Calculated properties

amorphous SiO2 functionalized with 4.1 Si-CH3 groups per square nanometer, reaction MoOCl4 → MoOCl4* (with its Mo=O added across a bond of the surface's Si, which opens), lateral cell area: 1.45 nm² by optB88-vdW//r²SCAN+rVV10 (remark: r2SCAN+rVV10 missed its lab check on barriers; an unconfirmed saddle; may include the release of crowding strain; one patch of a glass that a learned potential made; the slab may have a lower form) => activation barrier from the adsorbed state 1.40 eV, saddle-point energy relative to the isolated reactants 0.57 eV
CHC on Si/Ti-terminated Ti5Si3(0001) by rev-vdW-DF2 (remark: this method missed its lab check; the program warned about an electronic state) => energy of formation from CH4(g) and H2(g) 0.86 eV
the reaction Al(CH3)2BrCl* + ScBr2* → Al(CH3)BrCl* + Sc(CH3)Br2* on Al/Sc-terminated Al3Sc(111) by optB88-vdW//rev-vdW-DF2 (remark: this method puts whole depositions too far uphill) => reaction energy with each species adsorbed separately -0.43 eV
amorphous In-Ga-Zn oxide (In:Ga:Zn = 5:1:3), metal with a share of the trapped electrons at an O vacancy (charge 0) by LAK ΔSCF on r²SCAN geometries (remark: not checked against measurements; a learned potential made the glass) => mean Ga 2p core-level binding-energy shift over 4 Ga sites (relative to the Ga mean in the defect-free film) -0.29 eV, minimum Ga 2p core-level binding-energy shift over 4 Ga sites (relative to the Ga mean in the defect-free film) -0.78 eV, ΔBE(Ga 2p) relative to the Ga mean in the defect-free film (max of 4 Ga sites) 0.02 eV, 1σ scatter in ΔE_B(Ga 2p) over 4 sites where the atom is Ga 0.38 eV
[CrF(H2O)5]+ (solvent: water), quintet complex with an octahedral structure by ωB97M-V/SMD//B3LYP-D4 with 12 explicit outer waters => net IAO charge on the outer-sphere waters 0.31 e
clean Mo(110) surface, C atom (bonded to 3 H and C) of intact adsorbed butanal, θ = 0.89 nm⁻² by RPBE ΔSCF on r²SCAN+rVV10 geometries (remark: its lab check passed, but had no case like this; the hole is probably overscreened in this small cell) => BE(C 1s) relative to the Fermi edge with single-line experimental calibration 285.15 eV
clean Cu(111) surface, F atom (in F3S, which has no bond to the surface; bonded to S; one of 3 alike) of reacted SF6 (split into F3S (with no bond to the surface) and 3 × F (on Cu)), θ = 1.14 nm⁻² by r²SCAN on r²SCAN+rVV10 geometries (remark: other products may be lower) => net Bader charge of the fluorine atom in the ground state -0.66 e
monoclinic HfO2 [P2_1/c, no. 14], Ru_Hf, total magnetic moment 2 μB for q = +2 and 3 μB for q = +1 by HISS (remark: a lower electronic state was found; such values missed their lab check) => luminescence band width at 0 K for capture of an electron by the defect with charge +2 0.58 eV
a-InGaZnO4 (cooling rate 270 K/ps), O atom (bonded to 2 In and 1 Ga; 3.14 Å from the defect) at an O vacancy (charge +2; the missing O was bonded to 1 In, 1 Ga and 1 Zn; nearest metals Zn at 2.1 Å, In at 2.5 Å, Ga at 3.0 Å, Ga at 3.1 Å and Ga at 3.5 Å) by DFT (r2SCAN) (remark: such values missed their lab check; a learned potential made the glass) => C_Q (e²qQ/h) of ¹⁷O 4.57 MHz, η_Q 0.26
the reaction MoO(OH)Br2* → MoOBr2* + OH* on Si-terminated hexagonal MoSi2(10-11) by RPBE//rev-vdW-DF2 => barrier height from the adsorbed reactant to the transition state 0.29 eV
clean Ru(0001) surface, reaction Ti(NMe2)4 → C8H23N4Ti* + H* (by C-H scission; Ti(NMe2)4 = tetrakis(dimethylamido)titanium) at a full inhibitor layer of acetylacetone (enol) (bound by Hacac → C5H7O2* + ½ H2; 2.5 per nm²), lateral cell area: 1.57 nm² by r²SCAN+rVV10 (remark: not checked against measurements; the inhibitors move aside, over an unknown barrier) => saddle-point energy relative to the isolated reactants 0.56 eV, activation barrier from the adsorbed state 1.48 eV, shift of the transition-state energy by the inhibitor, inhibited less uninhibited surface, each at its best site 3.90 eV
polar orthorhombic (Pca21) ZrO2 with Gd on 6.25% of the cation sites and compensating vacancies on 1.56% of the O sites, biaxially strained (+1%) (001) film, single Zr30Gd2O63 SQS, coherent polarization reversal by exchange of the polar and nonpolar spacer layers by HSE06 on r²SCAN+rVV10 geometries (remark: 4f levels left out) => computed band-gap energy (at the transition state) 5.41 eV
bare W(110), reaction Hf(OtBu)4 → C16H35HfO4* + H* (by C-H scission; Hf(OtBu)4 = tetrakis(tert-butoxo)hafnium) at a full inhibitor layer of butanal (bound by butanal → C4H7O* + ½ H2; 4.0 per nm²), less one molecule per cell,, 1.48 nm² cell by optB88-vdW//r²SCAN+rVV10 (remark: not checked against measurements) => saddle-point energy relative to the isolated reactants -0.30 eV, activation barrier from the adsorbed state 1.15 eV, shift of the transition-state energy by the inhibitor, inhibited less uninhibited surface, each at its best site 2.06 eV, reaction energy to the adsorbed products, relative to the separated reactants -1.13 eV
hydrogen-passivated silicon (110) surface outside the reaction site, reaction Si2H6(g) → Si2H5* + H* (dissociative adsorption) at two top atoms that surface each other across a trough (bare Si and bare Si), 1.25 nm² slab cell by HSE06-D3(BJ)//r²SCAN+rVV10 (remark: r2SCAN+rVV10 missed its lab check on barriers; a barrierless path may exist) => activation energy from the adsorbed state 0.10 eV, energy of the transition state above the separated reactants -0.32 eV, backward reaction barrier 2.35 eV, effective energy barrier (largest climb from any state to any later state on the path) 0.10 eV
InP [F-43m, no. 216], pulled along [100] under a steady isostatic pressure of 4 GPa, otherwise free to deform, stress and strain zeroed after pressurization by DFT (PBEsol) (remark: past the first instability in r2SCAN) => tensile Cauchy stress σ at a strain of 27.5% 19.2 GPa, tensile Cauchy stress σ at a strain of 30% 19.6 GPa, tensile Cauchy stress σ at a strain of 32.5% 19.2 GPa
the gas-phase dissociative ionization e⁻ + SbHF2 → SbHF⁺ + F + 2 e⁻ by B2GP-PLYP-D3(BJ)//ωB97X-D3(BJ) (remark: not checked against measurements) => 0 K thermochemical threshold energy 13.25 eV